Calculated properties

Calculations on an O atom (bonded to 3 In and 1 Zn; 2.81 Å from the defect) at an O vacancy with one H 2.8 Å away (charge -1; as H on metal; the missing O was bonded to 1 In, 1 Ga and 2 Zn; the metals nearest to the vacant site are Ga at 1.5 Å, In at 1.8 Å, Zn at 2.7 Å, Zn at 2.9 Å and Zn at 3.0 Å) in In-Ga-Zn oxide (amorphous, 3:1:2 metal atomic ratio) with HSE06 on r²SCAN geometries (remark: such values missed their lab check; a learned potential made the glass; it may ionize in a larger cell; metals trap two of the electrons, and in HSE06 such forms are almost never as stable as charge +1) yield a quadrupole coupling C_Q of ¹⁷O of -2.01 MHz. With r²SCAN-D4//ωB97X-D3(BJ), we obtain for the gas-phase protolysis MnCp2 + CH3SH → Mn(CH3S)Cp + CpH (remark: the same calculation in ωB97M-V missed its lab check on activation energies; the saddle lies below the separated products; a ground state's spin is unsure) an activation enthalpy at 298 K (from separated reactants, sextet path) of -7.0 kJ/mol. With r²SCAN on r²SCAN+rVV10 geometries, we obtain for a surface O atom (bonded to H and Si, and to Nb of the adsorbate; 3.3 Å below the adsorbate-free surface's top heavy atom) beside intact adsorbed NbCl5 on α-cristobalite SiO2(101) with 2.4 OSiMe3 and 2.4 OH per nm² (coverage 0.61 per nm²) (remark: one of several forms of this termination) a Bader charge of O (ground state) of -1.47 e and a Bader charge of O (with the core hole, counting its charge) of -1.04 e. Calculations on Zn on the Hf site (ZnHf) in HfSiO4 (space group I41/amd) (charge -1, spin 1/2, about Cs symmetry, nucleus: Zn with 6 O at 2.06 to 2.26 Å, part of the defect, 2.7 Å from the atom with the most spin) with PBEsol on HSE06 geometries (remark: this charge is never the stable one) yield a quadrupole coupling eQVzz/h of ⁶⁷Zn of 15.0 MHz and a net spin on the atom (in its Voronoi cell) of 0.007 electrons. Calculations on the Cl_O defect in a-In-Ga-Zn-O with a cation ratio of In:Ga:Zn = 5:1:3 (O site, original bond lengths 2.10 Å (Zn) and 2.10, 2.12, 2.33 Å (In)) with DFT-HSE06 (remark: a learned potential made the glass; not checked against measurements; one site in one model; includes a lasting rearrangement of the glass) yield a Fermi level, counted upwards from the conduction band minimum, at which the ion takes two electrons and parts into a neutral O vacancy and a distant ion (charge +1) of 0.95 eV. Calculations on a Ga atom (neighbours O at 1.84, 1.85, 1.89 and 1.94 Å; nearest metal Zn at 3.00 Å; 4.5 Å from the defect) at an O vacancy holding one H (charge 0; as H on metal; the missing O was bonded to 1 Ga and 3 Zn; nearest metals Zn at 1.9 Å, Zn at 2.1 Å, Ga at 2.1 Å, Zn at 3.0 Å and Ga at 3.3 Å) in amorphous Ga-Zn oxide (Ga:Zn = 1:1) with DFT-r2SCAN (remark: not checked against measurements; a learned potential made the glass; the structure isn't a minimum in HSE06; it may ionize in a larger cell; this method's Ga and In couplings were 30 to 70% too small in two measured radicals; the isotropic part lacks core polarization; this form is never the stable one in HSE06) yield an isotropic ⁶⁹Ga hyperfine coupling of 164 MHz, a principal ⁶⁹Ga hyperfine value (smallest in size) of 163 MHz, a principal ⁶⁹Ga hyperfine value (middle in size) of 163 MHz and a principal ⁶⁹Ga hyperfine value (largest in size) of 165 MHz. Calculations on a Zn atom (bonded to 4 O; 3.90 Å from the defect) at interstitial H (charge -1; as H on metal; nearest metals Zn at 1.7 Å, Zn at 1.7 Å, Zn at 2.6 Å, In at 2.6 Å and In at 3.3 Å) in amorphous indium-zinc oxide (1:5 In:Zn) with LAK on r²SCAN geometries (remark: such values missed their lab check; a learned potential made the glass; usually not the lowest form at this charge) yield a quadrupole coupling C_Q of ⁶⁷Zn of 21.2 MHz. Calculations on an O atom (bonded to 4 Zn; 3.94 Å from the defect) at an O vacancy (charge +2; the missing O was bonded to 1 Ga and 3 Zn; nearest metals Zn at 2.2 Å, Ga at 2.3 Å, Zn at 2.5 Å, Zn at 2.6 Å and Ga at 3.1 Å) in amorphous In-Ga-Zn oxide (In:Ga:Zn = 1:3:6) with HSE06 on r²SCAN geometries (remark: such values missed their lab check; a learned potential made the glass; includes a lasting rearrangement of the glass; the sign means little, as η is near 1) yield a quadrupole coupling C_Q of ¹⁷O of 1.74 MHz. Calculations on dissociation of adsorbed SiH3N(CH3)2 into SiH2N(CH3)2* and H* on Si-terminated CoSi2(111) bearing 3.6 CO per nm² (A = 1.12 nm²) with r²SCAN+rVV10//rev-vdW-DF2 (remark: the same calculation in rev-vdW-DF2 missed its lab check on clean surfaces' barriers; the clean surface was searched harder than the layer; the clean surface's value is doubtful) yield an energy of the transition state less that on the clean surface, both relative to the gas of 0.26 eV. Calculations on an O atom (bonded to 1 In, 1 Ga and 2 Zn; 3.04 Å from the defect) at an O vacancy (charge 0; the missing O was bonded to 3 In and 1 Zn; nearest metals In at 1.8 Å, Zn at 2.1 Å, In at 2.3 Å, In at 2.3 Å and Ga at 3.3 Å) in In-Ga-Zn oxide (amorphous, 2:1:1 metal atomic ratio) with DFT-r2SCAN (remark: not checked against measurements; a learned potential made the glass; with the core hole its sign may differ) yield an initial-state O 1s binding-energy shift (relative to its element's mean in the defect-free film) of 0.40 eV and an initial-state O 1s binding-energy shift (relative to the same atom without the defect) of 0.23 eV. Calculations on an O atom (bonded to 1 Ga and 3 Zn; 3.87 Å from the defect) at an O vacancy with one H 2.8 Å away (charge -1; as H on metal; the missing O was bonded to 1 Ga and 2 Zn; the metals nearest to the vacant site are Zn at 1.5 Å, Ga at 1.6 Å, Zn at 1.9 Å, Zn at 3.2 Å and Zn at 3.5 Å) in amorphous gallium-zinc oxide (1:5 Ga:Zn) with DFT-r2SCAN (remark: not checked against measurements; a learned potential made the glass; metals trap two of the electrons, and in HSE06 such forms are almost never as stable as charge +1; without the cell's charged background, about 0.2 eV higher per unit of positive charge; with the core hole its sign may differ) yield an initial-state O 1s binding-energy shift (relative to its element's mean in the defect-free film) of 0.38 eV and an initial-state O 1s binding-energy shift (relative to the same atom without the defect) of -0.06 eV. With DFT-HSE06, we obtain for Cl on O's site next to N on O's site in beta-Ga2O3 (space group C2/m) (charge +1, spin 1/2, on the O site with 3 Ga at a mean 1.91 Å and the O site with 3 Ga at a mean 1.87 Å, about C1 symmetry, nucleus: Ga with 3 O at 1.83 to 1.86 Å and 1 N at 1.89 Å, 1.89 Å from the atom with the most spin) (remark: the isotropic part lacks core polarization) a principal ⁶⁹Ga hyperfine value (smallest in size) of -114 MHz, a principal ⁶⁹Ga hyperfine value (middle in size) of -121 MHz and a principal ⁶⁹Ga hyperfine value (largest in size) of -123 MHz. With DD-r²SCAN, we obtain for Ti on the Zr site (TiZr) in baddeleyite (ZrO2) (net magnetization 0 μB (q = 0), 1 μB (q = -1)) a mass-weighted displacement ΔQ between the charge states (0/-1) of 1.55 amu^½ Å and a largest displacement of an atom between the charge states (0/-1) of 0.14 Å. With r²SCAN+rVV10, we obtain for the reaction NH3(g) + Cl* → NH2* + HCl(g) (exchange with a surface group; the molecule's H atom bonds to the surface group's Cl atom, and the rest of the molecule stays on the surface) at a surface Ga atom on otherwise adsorbate-free GaN(10-10) surface (H adsorbed on a neighbouring N atom, 1.32 nm² slab cell) (remark: not checked against measurements) an adsorption energy before reaction (negative if bound) of -1.90 eV, a reaction energy (from the separated reactants to the separated products) of 1.49 eV, a reaction energy (from the separated reactants to the adsorbed products, before desorption) of 0.83 eV and a desorption energy of the gaseous product of 0.66 eV. Calculations on the aqueous-phase oxidation of the germanium–silicon bond in Ge(SiH3)3-SiH3 (a model cluster for SiGe) using H2O2 as the oxidant along with HF (microsolvated by 3 additional waters, 1 M etchant with its components preassociated, oxidation via a stepwise route) with r²SCAN-D4/SMD//B3LYP-D4 (remark: this method missed its lab check) yield a Gibbs energy of the reactant complex relative to the separated reactants (25 °C) of 27.9 kJ/mol, a Gibbs energy of the intermediate relative to the separated reactants (with the bond whole, 25 °C) of 92.9 kJ/mol, a Gibbs energy of the second transition state relative to the separated reactants (Ge-O forms, Ge-Si breaks, O-O breaks and 2 H transfers, 25 °C) of 79.8 kJ/mol and a Gibbs energy of the product complex relative to the separated reactants (25 °C) of -378.5 kJ/mol. With r²SCAN+rVV10, we obtain for tetragonal P42/nmc Hf0.5Zr0.5O2 co-doped with Sc on 3.12% of cation sites and H on 1.56% of anion sites (no applied stress, one SQS realization with cell contents Zr16Hf15ScO63H) (remark: not checked against measurements) a Hill bulk modulus of 198 GPa and a Hill shear modulus of 73 GPa. Calculations on the reaction 2 Ni(CH2CHCH2)Cp(g) + 31 Al(CH3)2Cl(g) → Ni2Al3(s) + 25/2 AlCp(g) + 31/2 Al(CH3)Cl2(g) + 97/2 H2(g) with optB88-vdW//rev-vdW-DF2 (remark: this method missed its lab check, putting depositions too far uphill) yield an electronic reaction energy of 34.15 eV, a reaction free energy with each gas at 1 bar (200 °C) of 7.93 eV, a reaction free energy with each gas at 1 bar (300 °C) of 4.08 eV and a reaction free energy with each gas at 1 bar (400 °C) of 0.15 eV. With harmonic transition-state theory on optB88-vdW//rev-vdW-DF2, we obtain for the reaction Al(CH3)3Cl* → Al(CH3)3* + Cl* on Ru(0001) (remark: the same calculation in rev-vdW-DF2 missed its lab check on barriers; a bond is so stretched that an adsorbate may be little more than its pieces; only an estimate, as no saddle converged) a log10 of the forward rate constant in s⁻¹ (200 °C) of 10.4, a log10 of the forward rate constant in s⁻¹ (300 °C) of 10.9 and a log10 of the forward rate constant in s⁻¹ (400 °C) of 11.2. With harmonic transition-state theory on rev-vdW-DF2, we obtain for SiF4* → SiF3* + F* on Cl-precovered, Si-terminated NbSi2(10-12) (5.2 Cl/nm²) (A = 1.53 nm²) (remark: this method missed its lab check on clean surfaces' barriers) a log10 of the forward rate constant in s⁻¹ (200 °C) of 0.0, a log10 of the forward rate constant in s⁻¹ (300 °C) of 2.1, a log10 of the forward rate constant in s⁻¹ (400 °C) of 3.5, a log10 of the backward rate constant in s⁻¹ (300 °C, per site at unit coverages) of 0.0 and a log10 of the reaction probability per collision from the gas (300 °C, if the layer doesn't block it) of -11.1. With r²SCAN-D4//ωB97X-D3(BJ), we obtain for the gas-phase reaction CoCp2 + Si(OCH3)(OSiH3)3 → Co(CH3O)Cp + Si(OSiH3)3(cyclo[CHCHCHCHCH]) (second reactant: a molecular model of a methoxy group; surface modeled: silica) (remark: not checked against measurements; another of the model's groups binds in the highest saddle, which may lie too low; spin-contaminated) a transition-state enthalpy at 298 K (relative to the separated reactants, doublet path, step 2 of 2) of 204.8 kJ/mol. Calculations on an O atom (bonded to 3 Ga; 3.99 Å from the defect) at an O vacancy (charge 0; the missing O was bonded to 3 Ga; nearest metals Ga at 1.3 Å, Ga at 1.8 Å, Ga at 2.9 Å, Zn at 3.4 Å and Ga at 3.5 Å) in amorphous gallium-zinc oxide (2:1 Ga:Zn) with LAK on r²SCAN geometries (remark: such values missed their lab check; a learned potential made the glass; includes a lasting rearrangement of the glass) yield a quadrupole coupling C_Q of ¹⁷O of 5.63 MHz. Calculations on Cu substituting for Si at the coincidence interface of Si-terminated NiSi2(111) with Ti-terminated TiN(111) (one solute atom per 0.88 nm², matched at 7:12 surface cells, rotated by 10.9°, TiN strained by -2.8% and -2.8%) with RPBE (remark: not checked against measurements; an idealized interface, with no sites tried inside the TiN) yield a segregation energy from a substitutional site in bulk NiSi2 (negative if bound) (most stable site) of 0.27 eV. With r²SCAN on HSE06 geometries, we obtain for a P–P defect pair (PIn–PIn) in zinc-blende InP (space group F-43m) (charge -1, spin 1/2, about C1 symmetry, nucleus: In with 4 P at 2.56 to 2.57 Å, 4.45 Å from the atom with the most spin) (remark: this charge is never the stable one; the isotropic part lacks core polarization; in a test radical the isotropic part was over 25% off the all-electron value) an isotropic ¹¹⁵In hyperfine coupling a of 97.5 MHz and an axial ¹¹⁵In hyperfine coupling b (A∥ = a + 2b) of 8.18 MHz. With r²SCAN on HSE06 geometries, we obtain for an As–Sn defect pair (AsGa–SnGa) in ZB GaAs (charge 0, spin 1/2, about Cs symmetry, nucleus: As with 3 Ga at 2.44 to 2.45 Å and 1 As at 2.51 Å, 2.51 Å from the atom with the most spin) a quadrupole coupling eQVzz/h of ⁷⁵As of 50.7 MHz and a net spin on the atom (in its Voronoi cell) of 0.100 electrons. With vdW-DF2, we obtain for Si(OEt)4 adsorbed on bare Ta(110) (molecularly adsorbed at 0.81 per nm²) (remark: the same calculation in r2SCAN+rVV10 missed its lab check; at best metastable, as a reacted form is lower in r2SCAN+rVV10) an adsorption energy (negative if bound) of -1.27 eV. With B2GP-PLYP-D3(BJ)//ωB97X-D3(BJ), we obtain for the gas-phase dissociative electron attachment e⁻ + CoCp(SMe2) → CoCp⁻ + Me2S (remark: not checked against measurements; a structure keeps a stray imaginary mode) a thermochemical threshold energy at 0 K of 0.75 eV. Calculations on a single Bi adatom on Re(0001) with transition-state theory on PBEsol with r²SCAN+rVV10's prefactor (remark: the same calculation in r2SCAN+rVV10 missed its lab check on barriers; only a scale, as the barrier is under 3 kT) yield a rate per path of hopping in the easiest direction (250 °C) of 9.8e+10 s⁻¹ and a rate per path of hopping in the easiest direction (400 °C) of 1.6e+11 s⁻¹. With DFT-HSE06, we obtain for F on O's site next to Ga on Hf's site in HfZrO4 (space group Pc) (polar orthorhombic phase, Hf and Zr in alternate (001) planes, charge +1, spin 1/2, on the O site with 2 Hf and 1 Zr at a mean 2.11 Å, about C1 symmetry, nucleus: Hf with 7 O at 2.01 to 2.40 Å, 2.4 Å from the atom with the most spin) (remark: a lower, rearranged state exists) a net spin on the atom (in its Voronoi cell) of -0.009 electrons, a net p spin on the atom (in its PAW sphere) of -0.001 electrons and a net d spin on the atom (in its PAW sphere) of -0.007 electrons. Calculations on the product complex of the gas-phase reaction Hf(CH3)2Cp2 + SiCl(OSiH3)3 → Hf(CH3)2CpCl + Si(OSiH3)3(cyclo[CHCHCHCHCH]) (singlet; second reactant: a molecular model of a chloride; surface modeled: silica) with r²SCAN-D4//ωB97X-D3(BJ) (remark: not checked against measurements) yield an enthalpy at 298 K relative to the separated reactants of 24.5 kJ/mol. Calculations on an N atom (in C12H33HfN4; bonded to 2 C and Hf, and to Hf of the surface) of reacted Hf(NEtMe)4 (turned into C12H33HfN4 (with H from the slab, on Hf and O)) on hydroxylated monoclinic (-111) HfO2 with surface densities of 2.3 × 10¹⁴ cm⁻² terminal OH, 2.3 × 10¹⁴ cm⁻² bridging OH and 2.3 × 10¹⁴ cm⁻² H2O (adsorbed at an areal density of 0.76/nm²) with HSE06 ΔSCF on r²SCAN+rVV10 geometries (remark: its lab check passed, but had no case like this; other products may be lower) yield a core-level N 1s binding energy (from the vacuum level of the adsorbate-free surface, calibrated to one measured line) of 402.70 eV. Calculations on C on Si's site next to a vacancy of Si in 4H-SiC (space group P63mc) (4H polytype, charge -2, Cs symmetry, local vibrational mode: the 3rd highest of 4 found about its light atoms, mainly a stretch of C-C, in a phonon gap) with HSE06 at r²SCAN's lattice (remark: its lab check passed, but had no case like this; the ground state's spin is unsure; further local modes may be missing) yield a harmonic wavenumber of 713 cm-1. Calculations on a Ga vacancy near the interface of SiO2 on GaN(1-100) (3.4 Å into the GaN from interface 2, at a site bonded to 4 N) with DFT-HSE06 (remark: one site in one model) yield a net spin moment (charge state -3) of 0.00 μB and a shortest distance across the vacancy, N-N (charge state -3) of 3.45 Å.